We ran r2SCAN on Na4Bi3TaO12 (R-3) and found that its energy of formation is -1.7 eV per atom.
When Li6TaSb17O48 (C2/m) is calculated with HSE06, the energy of formation is -1.5 eV per atom.
We ran HSE06 on MgRh2S4 (Fd-3m) and found that its calculated least direct gap is 2.22 eV and its calculated band gap with spin-orbit coupling is 2.15 eV.
We ran HSE06 on K2HfO2(O2) (C2/c) and found that its calculated least direct gap is 5.47 eV and its calculated band gap with spin-orbit coupling is 5.43 eV.
When Li4Sr2SbTe2Br (P3m1) is calculated with r2SCAN+rVV10, the density is 3.85 g/cm³, the energy above competing phases is 121 meV/atom and the cohesive energy is 3.30 eV/atom.
We ran r2SCAN+rVV10 on TiNb2S6 (P-3m1) and found that its shear modulus is 32 GPa and its Young's modulus is 78 GPa.
When BeB2O4 (I-42d) is calculated with r2SCAN, the net moment is 0.0 μB per atom.
When Al4Cr3Te10 (R3m) is calculated with r2SCAN+rVV10, the energy of formation is -0.5 eV per atom.
When Li4TaNb3O12 (R3) is calculated with HSE06, the density is 5.36 g/cm³ and the energy above competing phases is 2 meV/atom.
When LiPbCu15Zn7Sn8S32 (P1) is calculated with r2SCANh, the volume is 20 Å³ per atom.
We ran r2SCAN+U on BaMnO2 (P3121) and found that its shear modulus is 32 GPa and its Young's modulus is 85 GPa.
We ran r2SCAN on Ca39RuO40 (001) (P4/m) and found that its surface energy is 0.8 J/m².
We ran r2SCAN on Ba4Ca8H21F3 (P-62m) and found that its bulk modulus is 46 GPa.
We ran r2SCAN on TaCoAs (Pnma) and found that its largest atomic moment is 0.80 μB, its magnetisation is 0.22 T, its size of the spin polarisation at Fermi level is 7 % and its lead of parallel spins over the best other order is 15 meV per magnetic atom.
When Zr4Co2N (Fd-3m) is calculated with r2SCAN, the density is 7.33 g/cm³, the energy above competing phases is 55 meV/atom, the cohesive energy is 6.01 eV/atom and the states at Fermi level is 0.52 per eV per atom.
When Sr2AlO3F (P4/nmm) is calculated with r2SCAN+rVV10, the net moment is 0.0 μB per atom.
When Sm6MoO12 (0001) (R-3) is calculated with r2SCAN+rVV10 (remark: 4f levels left out), the semilocal electron affinity is 3.56 eV and the semilocal ionisation energy is 6.03 eV.
When Co5Ge (C2/m) is calculated with r2SCAN, the largest atomic moment is 1.90 μB, the magnetisation is 1.41 T, the size of the spin polarisation at Fermi level is 53 % and the lead of parallel spins over the best other order is 23.2 meV per magnetic atom.
When FeGaCrO4 (Imma) is calculated with r2SCAN+U, the energy of formation is -2.1 eV per atom.
When BaSrO2 (R-3m) (put: K, on: Sr, density: 19, kelvin: 700, level: hse06-edges) is calculated with py-sc-fermi, on r2SCAN's energies with HSE06's band edges, the log10 of the free holes per cm³ at 700 K is 15.4 and the Fermi level at 700 K, above the valence-band top is 0.81 eV.
When Sc2Fe3Si5 (101) (P4/mnc) is calculated with r2SCAN, the work function is 4.0 eV.
When Mn3Co4Si (100) (I4/mmm) is calculated with r2SCAN, the surface energy is 2.4 J/m².
When Li2Sr4MgZn3Ga2N8 (102) (P1) (slab: large) is calculated with the study of adsorption in HSE06+D4 (starting from r2SCAN's structures) (remark: on one of two sides that nearly tie; at this coverage), the adsorption energy of H by HSE06+D4 is -0.29 eV.
We ran DD-r2SCANH with spin-orbit coupling on Zn3Se2S (Cc) and found that its calculated band gap is 3.1 eV.